According to r²SCAN, the Ba-Pd-Ga compound Ba3Pd2Ga2 (Immm, no. 71) has an elastic constant (C44) of 14.7 GPa, an elastic constant (C55) of 7.7 GPa and an elastic constant (C66) of 5.1 GPa.

According to r²SCAN, the Nb-Ru-In compound Nb2Ru2In (Cmcm, no. 63) has an elastic constant (C11) of 335 GPa, an elastic constant (C12) of 157 GPa, an elastic constant (C13) of 152 GPa, an elastic constant (C22) of 343 GPa, an elastic constant (C23) of 129 GPa and an elastic constant (C33) of 331 GPa.

At the r²SCAN level, Rb3NpO4(OH)2·H2O (P21/c, no. 14) shows an elastic constant (C44) of 9.9 GPa, an elastic constant (C55) of 9.3 GPa, an elastic constant (C66) of 11.6 GPa, an elastic constant (C15) of -0.7 GPa, an elastic constant (C25) of 1.1 GPa and an elastic constant (C35) of 1.9 GPa.

At the r2SCAN+rVV10 level, C8H6CdClN3O3S (P21) shows an elastic constant (C11) of 37.0 GPa, an elastic constant (C12) of 17.1 GPa, an elastic constant (C13) of 30.4 GPa, an elastic constant (C22) of 46.1 GPa, an elastic constant (C23) of 17.9 GPa and an elastic constant (C33) of 50.8 GPa.

According to r²SCAN, tungstic oxide (Cmcm, no. 63) has an elastic constant (C44) of 70.5 GPa, an elastic constant (C55) of 69.7 GPa and an elastic constant (C66) of 49.8 GPa.

At the r2SCAN+rVV10 level, technetium trioxide fluoride (P21/c, no. 14) shows an elastic constant (C11) of 34.1 GPa, an elastic constant (C12) of 15.1 GPa, an elastic constant (C13) of 23.0 GPa, an elastic constant (C22) of 37.1 GPa, an elastic constant (C23) of 12.9 GPa and an elastic constant (C33) of 77.9 GPa.

At the r²SCAN level, the Sr-Pt-Al compound SrPtAl3 (I4mm, no. 107) shows an elastic constant (C11) of 135 GPa, an elastic constant (C12) of 31.7 GPa, an elastic constant (C13) of 66.2 GPa, an elastic constant (C33) of 139 GPa, an elastic constant (C44) of 46.5 GPa and an elastic constant (C66) of 35.1 GPa.

At the r²SCAN level, PrPS (Pnma) shows an elastic constant (C11) of 161 GPa, an elastic constant (C12) of 20.6 GPa, an elastic constant (C13) of 47.4 GPa, an elastic constant (C22) of 187 GPa, an elastic constant (C23) of 39.6 GPa and an elastic constant (C33) of 139 GPa.

At the r²SCAN level, Bi25O38 (P1) shows an elastic constant (C11) of 73.0 GPa, an elastic constant (C12) of 24.8 GPa, an elastic constant (C13) of 28.5 GPa, an elastic constant (C22) of 76.8 GPa, an elastic constant (C23) of 17.6 GPa and an elastic constant (C33) of 75.6 GPa.

At the r2SCAN+U level, Ca2CoPdO5 (calcium cobalt palladium oxide) (Cmc21, no. 36) shows an elastic constant (C11) of 277 GPa, an elastic constant (C12) of 86.4 GPa, an elastic constant (C13) of 72.8 GPa, an elastic constant (C22) of 232 GPa, an elastic constant (C23) of 131 GPa and an elastic constant (C33) of 118 GPa.

According to r²SCAN, LaNi4P3 (lanthanum nickel phosphide) (P4/mmm, no. 123) has an elastic constant (C11) of 228 GPa, an elastic constant (C12) of 91.9 GPa, an elastic constant (C13) of 110 GPa, an elastic constant (C33) of 146 GPa, an elastic constant (C44) of 33.1 GPa and an elastic constant (C66) of 29.3 GPa.

According to r²SCAN, the Y-Ru-Zn compound YRu2Zn3 (P6/mmm, no. 191) has an elastic constant (C11) of 175 GPa, an elastic constant (C12) of 114 GPa, an elastic constant (C13) of 98.5 GPa, an elastic constant (C33) of 272 GPa and an elastic constant (C44) of 58.9 GPa.